{"formula": "dehydrated amorphous SiO2 surface exposing strained silicon atoms and bearing 1.4 free OH groups per square nanometer", "case": "C atom (bonded to 3 H and C) of intact adsorbed EtCOOH, coverage 0.69 × 10¹⁴ cm⁻²", "xc": "HSE06 ΔSCF on r2SCAN+rVV10 geometries", "remark": "not checked against measurements; one small patch, and a learned potential made the glass; the surface is metastable, as it has a lower form; at best metastable, as a reacted form is lower", "core-level C 1s binding-energy shift (relative to C bonded to 3 H and C in gaseous EtCOOH) [eV]": 0.47}